Task: estimate the transition-state theory on optB88-vdW//r²SCAN+rVV10 result for dimethylbis(methylcyclopentadienyl)hafnium adsorbed on a full inhibitor layer of butanethiol (bound by BuSH → C4H9S* + ½ H2; 6.1 per nm²) on Cu (111), bare (supercell area of 1.48 nm²) (remark: not checked against measurements; with estimated vibrations).
Answer: log10 of the first-order rate constant for molecular desorption in s⁻¹ at 150 °C 11.6 and log10 of the first-order rate constant for molecular desorption in s⁻¹ at 250 °C 12.9

Q: What does transition-state theory on r²SCAN+rVV10 give for MoCl5 adsorbed on a full inhibitor layer of octylphosphonic acid (bound by OctPO3H2 + OH* → PC8H18O3* + H2O; 4.1 per nm²) on amorphous SiO2 with 4.1 OH per nm² (1.45 nm² cell) (remark: not checked against measurements; one patch of a glass that a learned potential made; the slab has a lower form; with estimated vibrations)?
A: The log10 of the first-order rate constant for molecular desorption in s⁻¹ at 250 °C is 12.5.

Task: estimate the transition-state theory on rev-vdW-DF2//r²SCAN+rVV10 result for bis(acetylacetonato)dicarbonylruthenium adsorbed on a full inhibitor layer of aniline (bound by aniline → C6H6N* + ½ H2; 4.5 per nm²), less one molecule per cell, on pristine TiN(100) (supercell area of 1.78 nm²) (remark: not checked against measurements; with estimated vibrations).
Answer: log10 of the first-order rate constant for molecular desorption in s⁻¹ at 150 °C 12.5

Task: estimate the transition-state theory on rev-vdW-DF2//r²SCAN+rVV10 result for H2 adsorbed on β-Si3N4(0001) with 6.0 OH and 6.0 NH per nm², carrying the product of O-H* + Mo(NtBu)2(NMe2)2 → O-Mo(NtBu)2(NMe2)* + HNMe2 (supercell area of 1.50 nm²) (remark: not checked against measurements; the precursor's own reaction is doubtful; the slab has a lower form).
Answer: log10 of the first-order rate constant for molecular desorption in s⁻¹ at 150 °C 12.6, log10 of the first-order rate constant for molecular desorption in s⁻¹ at 250 °C 12.6, log10 of the first-order rate constant for molecular desorption in s⁻¹ at 350 °C 12.6 and log10 of the first-order rate constant for molecular desorption in s⁻¹ at 450 °C 12.6

Task: estimate the transition-state theory on optB88-vdW//r²SCAN+rVV10 result for (diisopropylamino)silane adsorbed on a full inhibitor layer of butanethiol (bound by BuSH → C4H9S* + ½ H2; 6.1 per nm²), less one molecule per cell, on W (110), bare (supercell area of 1.48 nm²) (remark: not checked against measurements; the reference layer relaxed to a lower form; with estimated vibrations).
Answer: log10 of the first-order rate constant for molecular desorption in s⁻¹ at 150 °C 10.8, log10 of the first-order rate constant for molecular desorption in s⁻¹ at 250 °C 12.1 and log10 of the first-order rate constant for molecular desorption in s⁻¹ at 350 °C 13.0

Task: estimate the transition-state theory on rev-vdW-DF2//r²SCAN+rVV10 result for H2 adsorbed on a full inhibitor layer of butyltrihydroxysilane (bound by Si(nBu)(OH)3 + OH* → SiC4H11O3* + H2O; 3.6 per nm²) on a-Al₂O₃ with an OH site density of 7.2 sites/nm² (supercell area of 1.11 nm²) (remark: r2SCAN+rVV10 missed its lab check on layers' densities and losses; one patch of a glass that a learned potential made; the slab has a lower form).
Answer: log10 of the first-order rate constant for molecular desorption in s⁻¹ at 250 °C 12.9, log10 of the first-order rate constant for molecular desorption in s⁻¹ at 350 °C 12.8 and log10 of the first-order rate constant for molecular desorption in s⁻¹ at 450 °C 12.6

Task: estimate the transition-state theory on r²SCAN+rVV10 result for trimethylgallium adsorbed on a full inhibitor layer of (dimethylamino)trimethylsilane (bound by SiMe3(NMe2) + H* → SiC3H9* + C2H7N; 2.5 per nm²) on a-HfO₂ with an OH site density of 6.7 sites/nm² (supercell area of 1.19 nm²) (remark: not checked against measurements; one patch of a glass that a learned potential made; with estimated vibrations).
Answer: log10 of the first-order rate constant for molecular desorption in s⁻¹ at 150 °C 11.4